Crystal	Symmetry	System	Theory	Remark	Result
AlGa2N3	I-4m2	biaxially strained by -2.25% in the (110) plane, cell otherwise fixed	DFT (PBEsol)	-	energy relative to the unstrained structure 16.74 meV/atom; mean in-plane stress σ∥ (positive = tensile) -10.59 GPa
CdBaOPo	P6_3mc	(10-10) in-plane biaxial strain of +0.75%	DFT (PBEsol)	-	energy relative to the unstrained structure 0.570 meV/atom; mean in-plane stress σ∥ (positive = tensile) 0.421 GPa
Au	-	(111) in-plane biaxial strain of +3%	HSE06 hybrid DFT	doubtful	energy relative to the unstrained structure 12.41 meV/atom
InGeSbSe4	R3m	+2.25% shear, axes [11-20] and [0001]	rVV10	-	energy relative to the unstrained structure 0.647 meV/atom; shearing stress 0.349 GPa
CuAuF6	R-3	+1.5% shear, axes [0001] and [11-20]	r2SCAN meta-GGA	-	energy relative to the unstrained structure 0.285 meV/atom; shearing stress 0.430 GPa
VYO4	I4_1/amd	+1% uniaxial strain parallel to [001]	DFT (PBEsol)	-	energy relative to the unstrained structure 0.979 meV/atom; uniaxial stress (tension positive) 2.545 GPa
lonsdaleite Ge	-	-1.5% uniaxial strain parallel to [1-100]	PET-MAD-S 1.6 (machine-learned potential)	-	energy relative to the unstrained structure 1.730 meV/atom; uniaxial stress (tension positive) -1.582 GPa
HgSe	P3_221	-2.25% uniaxial strain parallel to [1-100]	DFT-LDA	-	energy relative to the unstrained structure 1.800 meV/atom; uniaxial stress (tension positive) -0.950 GPa
CdPb4S3Se2	I4mm	biaxially strained by +2.25% in the (110) plane, cell otherwise fixed	r2SCAN meta-GGA	-	energy relative to the unstrained structure 9.462 meV/atom; mean in-plane stress σ∥ (positive = tensile) 2.250 GPa
HfSrO3	Cmcm	biaxially strained by +3% in the (010) plane, cell otherwise fixed	DFT (PBEsol)	-	energy relative to the unstrained structure 26.54 meV/atom; mean in-plane stress σ∥ (positive = tensile) 9.927 GPa
NbScO4	C2/m	(001) in-plane biaxial strain of +0.8%	r2SCAN meta-GGA	-	energy relative to the unstrained structure 1.965 meV/atom; mean in-plane stress σ∥ (positive = tensile) 2.810 GPa
SnHfO4	C2/c	biaxially strained by +1.5% in the (100) plane, cell otherwise fixed	r2SCAN meta-GGA	-	energy relative to the unstrained structure 7.500 meV/atom; mean in-plane stress σ∥ (positive = tensile) 6.792 GPa
half-Heusler PdScSb	F-43m	(001) in-plane biaxial strain of +1.5%	PET-OMat-S (machine-learned potential)	-	energy relative to the unstrained structure 4.354 meV/atom; mean in-plane stress σ∥ (positive = tensile) 2.072 GPa
2H-WSe2	P6_3/mmc	+3.6% shear, axes [11-20] and [0001]	rev-vdW-DF2	-	energy relative to the unstrained structure 1.344 meV/atom; shearing stress 0.551 GPa
B20 RuGe	P213	-1% uniaxial strain along [111]	PET-OMat-S (machine-learned potential)	-	energy relative to the unstrained structure 1.071 meV/atom; uniaxial stress (tension positive) -2.441 GPa
GeSi3	P2/m	(010) in-plane biaxial strain of -1%	r2SCAN meta-GGA	-	energy relative to the unstrained structure 2.819 meV/atom; mean in-plane stress σ∥ (positive = tensile) -2.200 GPa
Mg2GeO4	Fd-3m	-3% uniaxial strain along [001]	DFT (PBEsol)	-	energy relative to the unstrained structure 6.084 meV/atom; uniaxial stress (tension positive) -6.258 GPa
zinc-blende MgSe	-	biaxially strained by +2.4% in the (001) plane, cell otherwise fixed	PET-OMAD-S (machine-learned potential)	-	energy relative to the unstrained structure 8.434 meV/atom; mean in-plane stress σ∥ (positive = tensile) 2.083 GPa
CdSiF6	R-3	biaxially strained by +2% in the (10-10) plane, cell otherwise fixed	SevenNet-0 (machine-learned potential)	-	energy relative to the unstrained structure 2.509 meV/atom; mean in-plane stress σ∥ (positive = tensile) 1.437 GPa
alpha-GeSe	-	+0.5% uniaxial strain parallel to [010]	r2SCAN+rVV10	-	energy relative to the unstrained structure 0.097 meV/atom; uniaxial stress (tension positive) 0.259 GPa
AlInTe3	P2_1/m	+2.4% shear, axes [010] and [001]	r2SCAN+D3(BJ)	-	energy relative to the unstrained structure 0.388 meV/atom; shearing stress 0.148 GPa
Sr6ZrO8	Fm-3m	+4.5% uniaxial strain along [111], other dimensions held	vdW-DF3-opt2	-	energy relative to the unstrained structure 16.92 meV/atom; uniaxial stress (tension positive) 6.990 GPa
V2Mg3O8	Cmce	(100) in-plane biaxial strain of +0.5%	r2SCAN meta-GGA	-	energy relative to the unstrained structure 0.429 meV/atom; mean in-plane stress σ∥ (positive = tensile) 1.270 GPa
Sr3SSe2	P-3m1	+1% uniaxial strain along [1-100]	DFT (PBEsol)	-	energy relative to the unstrained structure 0.594 meV/atom; uniaxial stress (tension positive) 0.667 GPa